DFT results

4H-SiC [P63mc], interstitial N next to interstitial N, in its lowest form at each charge / HSE06 (remark: not checked against measurements) / CTL (0/-2) referenced to the valence band edge, cell volume changed hydrostatically by -1.5%: 2.776 eV / CTL (0/-2) referenced to the valence band edge, cell volume changed hydrostatically by +1.5%: 2.760 eV / CTL (0/-2) referenced to the valence band edge, -2% in-plane biaxial strain on (001): 2.637 eV / CTL (0/-2) from the valence band edge at -1% strain, [100] uniaxial loading, most favourable orientation: 2.705 eV / CTL (0/-2) from the valence band edge at +1% strain, [100] uniaxial loading, most favourable orientation: 2.821 eV